r2SCAN gives In₈CoMg₂ in P4/mmm a calculated band gap of 0.00 eV. HSE06 gives KRaSiO₄H in P2₁ a calculated band gap of 5.39 eV.